{"compound": "NaLaMgWO6", "space_group": "C2/m", "system": "holes", "method": "r2SCAN+SOC", "absolute Seebeck coefficient S(T = 900 K) at doping level N = 1e+18 cm⁻³ [μV K⁻¹]": 853, "absolute Seebeck coefficient S(T = 900 K) at doping level N = 1e+19 cm⁻³ [μV K⁻¹]": 654, "absolute Seebeck coefficient S(T = 900 K) at doping level N = 1e+20 cm⁻³ [μV K⁻¹]": 456, "absolute Seebeck coefficient S(T = 900 K) at doping level N = 1e+21 cm⁻³ [μV K⁻¹]": 261}
{"compound": "rhombohedral Y3IrO6", "space_group": "R-3", "system": "hole carriers", "method": "r2SCAN+SOC", "remark": "The holes are so heavy that they may hop rather than move in bands, which the calculation assumes", "absolute Seebeck coefficient S(T = 900 K) at doping level N = 1e+18 cm⁻³ [μV K⁻¹]": 771, "absolute Seebeck coefficient S(T = 900 K) at doping level N = 1e+19 cm⁻³ [μV K⁻¹]": 573, "absolute Seebeck coefficient S(T = 900 K) at doping level N = 1e+20 cm⁻³ [μV K⁻¹]": 374, "absolute Seebeck coefficient S(T = 900 K) at doping level N = 1e+21 cm⁻³ [μV K⁻¹]": 165}